Computed values

Within GGA-PBEsol, LiNbOsPb [F-43m] (on the lattice of LiNbOsSn) is found to have a static dielectric constant of 45.8.

Within r²SCAN, LiGaSSe [I212121] is found to have a volume of 21.6 Å³ per atom.

Cd2AsI [I-42d] (at 2 GPa) was studied in CAM-B3LYP, where its calculated smallest direct gap equals 3.903 eV.

Within PET-MAD-S 1.6 (machine-learned potential), PbCl2F [I4/mmm] is found to have a volume of 32.8 Å³ per atom.

Mg2PbSiAs4 [I-4] was studied in r²SCAN, where its volume equals 26.2 Å³ per atom.

Within r2SCAN+SOC, TiPtZn [P4/nmm] is found to have a density of states within about 0.2 eV of the Fermi level of 0.530 states/eV per atom.

AgAuSn [I4mm] was studied in WC, where its density of states within about 0.2 eV of the Fermi level equals 0.288 states/eV per atom and its mean Fermi velocity equals 10.47 10⁵ m/s.

Within GGA-PBEsol, BaRh2GeAs [I4mm] is found to have a calculated band gap of 0.00 eV.

Pb3Si5 [Pmm2] was studied in r²SCAN, where its formation energy equals 0.31 eV per atom.

Within r²SCAN, TaZnNi [P63/mmc] is found to have a formation energy of -0.17 eV per atom.

NaTlZnS2 [C2/m] was studied in r²SCAN (remark: without LO-TO splitting), where its highest zone-center phonon equals 279 cm⁻¹.

ScInCaSe3 [Cmcm] was studied in MACE-MPA-0 (machine-learned potential), where its formation energy equals -1.28 eV per atom.

MgHg2ZnTeS3 [Cm] was studied in PET-OMat-S (machine-learned potential), where its shear modulus (Hill average) equals 18.04 GPa, its Young's modulus (Hill average) equals 48.12 GPa, its highest zone-centre vibration of the computed cell equals 319.4 cm⁻¹, its energy of mixing from MgHg2ZnS4 and MgHg2ZnTe4 in the I-42m structure equals 22.04 meV/atom, its Poisson's ratio (Hill average) equals 0.334 and its longitudinal speed of sound in a polycrystal equals 3.590 km/s.

Ti2ZrS4Se2 [P3m1] (+0.5% biaxial strain in the (0001) plane) was studied in DFT-LDA, where its volume equals 19.5 Å³ per atom.

BaCa8As2P4 [P1] was studied in HSE, where its calculated band gap equals 2.07 eV.

Within r2SCAN+rVV10, Tl2HgSiSe4 [I-42m] (at 0.5 GPa) is found to have a calculated smallest direct gap of 1.187 eV.

NaRuF6 [P312] was studied in GGA-PBEsol (remark: doubtful), where its electron effective mass equals 7.90 electron masses.

Within evGW0@r2SCAN, Mg3Al2O6 [R3m] is found to have a calculated band gap of 6.35 eV.

Within r²SCAN, Sc3NiCu2 [Cmmm] (+3% biaxial strain in the (001) plane, other dimensions held) is found to have a density of states within about 0.2 eV of the Fermi level of 0.675 states/eV per atom and a mean in-plane stress, positive in tension of 6.012 GPa.

Within HSE, KLiBe2P2 [C2/m] is found to have a density of 2.046 g/cm³, a mean distance to the nearest neighbour of 2.425 Å and a mean distance from K to its 12 nearest neighbours of 3.375 Å.

Within r2SCAN+D3(BJ), niobium oxide diiodide (NbOI2) [C2] is found to have a formation energy of -1.63 eV per atom.

Within SG4, Ba2MgAu [P3m1] (remark: doubtful) is found to have a mean Fermi velocity of 2.381 10⁵ m/s.

Within r2SCAN+rVV10+SOC, AsScSeTe2 [R-3m] is found to have a calculated band gap of 0.25 eV.

Within r2SCAN+rVV10+SOC, La3P2S [P-3m1] is found to have a density of states within about 0.2 eV of the Fermi level of 0.296 states/eV per atom.